{"compound": "Zr3RhN", "space_group": "Cmcm", "method": "PBEsol", "remark": "without LO-TO splitting", "highest-frequency Γ mode without LO–TO splitting [cm^-1]": 489}
{"compound": "IrRhNiAl3", "space_group": "P3m1", "system": "Si atom occupying an Al lattice site (next to 3 Ir, 2 Ni and 3 Rh), site fraction 1/18", "method": "r2SCAN+SOC", "density of states within about 0.4 eV of the Fermi energy [states/eV per atom]": 0.492}
{"compound": "orthorhombic Cd2SnO4(010) slab", "system": "t_film = 9.9 Å", "method": "vdW-DF3-opt2", "conduction band minimum below the vacuum level [eV]": 5.38}
{"compound": "CuPtF6", "space_group": "R-3", "system": "(10-10) surface, 5.8 Å film", "method": "r2SCAN", "specific surface energy [J m-2]": 0.68}